DFT results

Calculations on stannite-type ZnCu₂SiTe₄ (+0.75% uniaxial strain along [110]) with HSE06 yield a calculated VBM–CBM gap of 1.06 eV. When unstrained ZnCu2SiTe4 (stannite, I-42m) is measured, the band gap is 1.47 eV (300 K, direct). With r²SCAN, we obtain for BiInCdMg (Pmmm, #47) (-0.8% uniaxial strain along [001]) an a of 4.343 Å, a lattice parameter b of 4.457 Å, a unit-cell edge length c of 5.240 Å, a density ρ of 7.538 g cm⁻³, a mean nearest-neighbour (NN) spacing of 3.112 Å and a minimum first-shell distance around Cd of 3.112 Å. With PET-MAD-S 1.6 (machine-learned potential), we obtain for Ag3AuTeSe (R3) (-0.8% biaxial strain in the (0001) plane) a V/N of 23.9 Å3/atom. With PBEsol, we obtain for Si5Ge3Sn2 (R3m) (at 2 GPa) a lowest optical-branch frequency at the BZ center (negative for an imaginary mode) of 37.24 cm⁻¹.